First-principles data

When monoclinic YAg3Cl6 [C2/m] is calculated with DFT-r2SCAN, the ΔE_f is -1.42 eV per atom.
When the (100) surface of Hg3TeSe2 [Imm2] is calculated with DFT-r2SCAN, the specific surface energy is 0.17 J/m2.